{"compound": "gas-phase reaction BCl2(hfac) → BCl2 + hfac", "system": "hfac: hexafluoroacetylacetonato", "method": "PBE0-D3(BJ)", "d(B-O) to the leaving ligand in the reactant [angstrom]": 1.516, "sum of Wiberg-Mayer bond orders to the leaving ligand": 1.42, "net charge on the dissociating ligand in the undissociated reactant from Bader analysis [e]": -0.81, "D_e (frozen fragment geometries) [kJ mol⁻¹]": 601}
{"compound": "gas-phase reaction BCl2(OtBu) → BCl2 + OtBu", "method": "PBE0-D3(BJ)", "d(B-O) to the leaving ligand in the reactant [angstrom]": 1.324, "sum of Wiberg-Mayer bond orders to the leaving ligand": 1.24, "relaxed stretching force constant of the bond being broken [N/m]": 700, "net charge on the dissociating ligand in the undissociated reactant from Bader analysis [e]": -0.76, "D_e (frozen fragment geometries) [kJ mol⁻¹]": 575}
{"compound": "the gas-phase reaction BMe2(OEt) → BMe2 + OEt", "method": "PBE0-D3(BJ)", "d(B-O) to the leaving ligand in the reactant [angstrom]": 1.361, "sum of Wiberg-Mayer bond orders to the leaving ligand": 1.20, "relaxed stretching force constant of the bond being broken [N/m]": 618, "net charge on the dissociating ligand in the undissociated reactant from Bader analysis [e]": -0.79, "D_e (frozen fragment geometries) [kJ mol⁻¹]": 582}
{"compound": "gas-phase reaction BCl2(dmae) → BCl2 + dmae", "system": "dmae: 2-dimethylaminoethoxo", "method": "PBE0-D3(BJ)", "d(B-O) to the leaving ligand in the reactant [angstrom]": 1.409, "d(B-N) to the leaving ligand in the reactant [angstrom]": 1.662, "sum of Wiberg-Mayer bond orders to the leaving ligand": 1.59, "net charge on the dissociating ligand in the undissociated reactant from Bader analysis [e]": -0.71, "D_e (frozen fragment geometries) [kJ mol⁻¹]": 709}
{"compound": "gas-phase reaction BF2(OH) → BF2 + OH", "method": "PBE0-D3(BJ)", "d(B-O) to the leaving ligand in the reactant [angstrom]": 1.346, "sum of Wiberg-Mayer bond orders to the leaving ligand": 1.15, "relaxed stretching force constant of the bond being broken [N/m]": 690, "net charge on the dissociating ligand in the undissociated reactant from Bader analysis [e]": -0.78, "D_e (frozen fragment geometries) [kJ mol⁻¹]": 631}
{"compound": "gas-phase reaction BCl2(OSiMe3) → BCl2 + OSiMe3", "method": "PBE0-D3(BJ)", "d(B-O) to the leaving ligand in the reactant [angstrom]": 1.321, "sum of Wiberg-Mayer bond orders to the leaving ligand": 1.23, "relaxed stretching force constant of the bond being broken [N/m]": 721, "net charge on the dissociating ligand in the undissociated reactant from Bader analysis [e]": -0.77, "D_e (frozen fragment geometries) [kJ mol⁻¹]": 633}
{"compound": "gas-phase reaction BBr3(thf) → BBr3 + THF", "system": "thf: tetrahydrofuran", "method": "PBE0-D3(BJ)", "d(B-O) to the leaving ligand in the reactant [angstrom]": 1.554, "sum of Wiberg-Mayer bond orders to the leaving ligand": 0.67, "relaxed stretching force constant of the bond being broken [N/m]": 184, "net charge on the dissociating ligand in the undissociated reactant from Bader analysis [e]": 0.02, "D_e (frozen fragment geometries) [kJ mol⁻¹]": 197}
{"compound": "the gas-phase reaction BCl(OH)2 → BCl(OH) + OH", "method": "PBE0-D3(BJ)", "d(B-O) to the leaving ligand in the reactant [angstrom]": 1.349, "sum of Wiberg-Mayer bond orders to the leaving ligand": 1.15, "relaxed stretching force constant of the bond being broken [N/m]": 666, "net charge on the dissociating ligand in the undissociated reactant from Bader analysis [e]": -0.78, "D_e (frozen fragment geometries) [kJ mol⁻¹]": 621}